Calculated properties

With HSE06, we obtain for BaScS2F (#123) a calculated minimum direct band gap of 2.641 eV.